DFT results

compound & symmetry & theory & result \\
\hline
MgPtAu & Cmcm & DFT-r2SCAN & resistivity times mean free path along worst axis 14.9 ×10⁻¹⁶ Ω m² \\
Pa2N3Cl & C2/m & r²SCAN+rVV10 & distance to the next valence band 0.00 eV \\